Calculated properties

Compound	Symmetry	Case	Method	Change of the net moment by a vacancy [μB]
Ta-Ni-Pd compound Ta2Ni3Pd3	P4mm, #99	neutral Ni vacancy	r2SCAN	0.00